Ag3Au12Sb in P4/mmm
functional: r²SCAN
nearest neighbours (Ag–Au): 2.90 Å
nearest neighbours (Au–Au): 2.90 Å
nearest neighbours (Au–Sb): 2.93 Å

Cu3Ag in P4/nmm
functional: r²SCAN
elastic constant (C11): 185 GPa
elastic constant (C12): 101 GPa
elastic constant (C13): 136 GPa
elastic constant (C33): 145 GPa
elastic constant (C44): 70.5 GPa
elastic constant (C66): 53.3 GPa

Y2SnTe in R-3m
functional: r2SCAN+rVV10
remark: metallic, and in good metals electrons carry most of the heat
bulk over shear modulus: 1.69
longitudinal sound speed: 4.20 km/s
transverse sound speed: 2.41 km/s
mean sound speed: 2.68 km/s
Debye temperature: 257 K
minimum lattice thermal conductivity: 0.52 W/(m K)

YIr6B5 in C2/m
functional: r²SCAN
volume: 12.8 Å³/atom

Sr2MnUO6 in P21/c
functional: r2SCAN+U
shear modulus: 49.7 GPa
Young's modulus: 131 GPa
Poisson ratio: 0.32
density: 6.57 g/cm³
hydrostatic bulk modulus: 119 GPa
universal anisotropy index: 0.11
observed: density 6.6 g/cm³ (distorted perovskite, from lattice constant, X-ray)

Rb(HF)(H2PO4) in Pna21
functional: r²SCAN
elastic constant (C44): 7.2 GPa
elastic constant (C55): 8.6 GPa
elastic constant (C66): 4.2 GPa

K2Pb3Br8 in C2/m
functional: r2SCAN shifted to the HSE06 gap with spin–orbit coupling
onset of direct absorption at 1 per μm: 3.48 eV
computed onset above band gap: 0.14 eV
onset of direct absorption at 10 per μm: 3.74 eV
direct absorption at 589 nm: 0.00 per μm
efficiency of an ideal solar cell 0.5 μm thick by direct absorption: 1.3 %

MgHfZr in P4/nmm
functional: r²SCAN
reflectance (450 nm): 54 %
reflectance (550 nm): 61 %
reflectance (633 nm): 63 %
reflectance (650 nm): 63 %

Mo8Cr in I4/mmm
functional: r²SCAN
net magnetic moment: 0.00 μB/atom

CuPSe3 in C2/m
functional: r2SCAN+rVV10
computed band gap: 0.08 eV

LiPd5Tl2 in I4/mmm
functional: r²SCAN
plasma frequency: 4.46 eV
rms Fermi velocity: 5.55 ×10⁵ m/s
resistivity times mean free path: 14.9 ×10⁻¹⁶ Ω m²
lowest plasma frequency: 4.10 eV
highest plasma frequency: 5.12 eV
resistivity times mean free path along best axis: 12.6 ×10⁻¹⁶ Ω m²

BiInO3 (bismuth indate) in Pcca
functional: r²SCAN
electron density of states mass: 0.34 m_e
effective density of conduction states at 300 K: 4.9e+18 per cm³
distance to the next conduction band: 1.57 eV
hole mass: 2.2 m_e
hole density of states mass: 3.2 m_e
effective density of valence states at 300 K: 1.4e+20 per cm³

Na2AgSnCl6 in R3
functional: r2SCAN+rVV10
reflectance (450 nm): 11 %
reflectance (550 nm): 6 %
reflectance (633 nm): 11 %
reflectance (650 nm): 16 %

Tl3UI7 in P1
functional: r2SCAN+U
volume: 47.9 Å³/atom

Rb2MnSiTe4 in I-42m
functional: HSE
computed least direct gap: 2.12 eV
computed band gap with spin-orbit coupling: 1.77 eV

TiCu7Al5 in Imm2
functional: r²SCAN
interband ε2 (3 eV): 17
interband ε2 (5 eV): 7.9